Compound & Space group & System & Functional & Remark & Result \\
\hline
aluminum nitride (AlN) & - & carbon–oxygen complex ($\mathrm{C_{N}}$–$\mathrm{O_{N}}$), Q = -1, S = 1/2, point group ~Cs & HSE06 & this charge is never the stable one & net spin on all the Al atoms 0.60 electrons; net spin on all the C atoms 0.00 electrons; net spin on all the N atoms 0.29 electrons; net spin on all the O atoms 0.10 electrons \\
alpha-aluminum oxide & R-3c & iridium at the aluminum position ($\mathrm{Ir_{Al}}$), q = +2, S = 1, approximate C1 symmetry & PBEsol on HSE06 geometries & - & net spin on all the Al atoms 0.04 electrons; net spin on all the Ir atoms 1.04 electrons; net spin on all the O atoms 0.91 electrons \\